| Crystal | Case | Method | Remark | Result |
|---|---|---|---|---|
| surface reaction AlH(N(CH3)3)(ads) → AlH(ads) + N(CH3)3(ads) on W(110) | - | rev-vdW-DF2 | - | Al-N distance in the transition state (breaking bond) 3.18 Å; magnitude of the transition state's imaginary frequency (rigid slab) 69 cm-1; net Bader charge on the adsorbate in the transition state 0.30 e; zero-point correction to the forward barrier -0.10 eV |
| reaction Al(Me-amd)* → Al* + Me-amd* on Ru(0001) | Me-amd: N,N'-dimethylacetamidinate | rev-vdW-DF2 | - | Al-N distance in the transition state (breaking bond) 2.67 Å; magnitude of the transition state's imaginary frequency (rigid slab) 137 cm-1; net Bader charge on the adsorbate in the transition state 0.57 e; zero-point correction to the forward barrier 0.00 eV |
| the reaction Al(iPr-amd)(CH3)2* → Al(CH3)2* + iPr-amd* on Al/Co-terminated CoAl(110) | iPr-amd: N,N'-diisopropylacetamidinate | rev-vdW-DF2 | - | Al-N distance in the transition state (breaking bond) 2.94 Å; magnitude of the transition state's imaginary frequency (rigid slab) 46 cm-1; net Bader charge on the adsorbate in the transition state -0.24 e; zero-point correction to the forward barrier -0.02 eV |
| N(CH3)2 transfer from Al(N(CH3)2)3F* to the Al-terminated RuAl(100) surface to give Al(N(CH3)2)2F* and N(CH3)2* | - | rev-vdW-DF2 | - | Al-N distance in the transition state (breaking bond) 2.81 Å; magnitude of the transition state's imaginary frequency (rigid slab) 53 cm-1; net Bader charge on the adsorbate in the transition state -1.47 e; zero-point correction to the forward barrier -0.07 eV |
| the reaction AlH(N(CH3)2)2* → AlH(N(CH3)2)* + N(CH3)2* on Al-terminated Al3Ti(110) | - | rev-vdW-DF2 | - | Al-N distance in the transition state (breaking bond) 3.07 Å; magnitude of the transition state's imaginary frequency (rigid slab) 129 cm-1; net Bader charge on the adsorbate in the transition state -1.59 e; zero-point correction to the forward barrier -0.08 eV |
| AlH3(N(CH3)3)(a) → AlH3(a) + N(CH3)3(a) on mixed Al/Sc-terminated Al3Sc (111) | - | rev-vdW-DF2 | it probably has a faster way to split | Al-N distance in the transition state (breaking bond) 3.50 Å; magnitude of the transition state's imaginary frequency (rigid slab) 46 cm-1; net Bader charge on the adsorbate in the transition state -0.65 e; zero-point correction to the forward barrier -0.07 eV |
| forward step Al(N(CH3)2)* → Al* + N(CH3)2* on the mixed Al/Ir-terminated IrAl(110) surface | - | rev-vdW-DF2 | - | Al-N distance in the transition state (breaking bond) 2.62 Å; magnitude of the transition state's imaginary frequency (rigid slab) 218 cm-1; net Bader charge on the adsorbate in the transition state 0.57 e; zero-point correction to the forward barrier -0.03 eV |
| the reaction Al(iPr-amd)(CH3)2* → Al(CH3)2* + iPr-amd* on Al-terminated θ-CuAl2(001) | iPr-amd: N,N'-diisopropylacetamidinate | rev-vdW-DF2 | - | Al-N distance in the transition state (breaking bond) 2.88 Å; magnitude of the transition state's imaginary frequency (rigid slab) 56 cm-1; zero-point correction to the forward barrier 0.02 eV |